Calculated properties

La4Bi2AsN2 in C2/m, (010) surface plane, 4.2 Å thick film / HSE06 hybrid DFT / calculated bandgap: 0.0 eV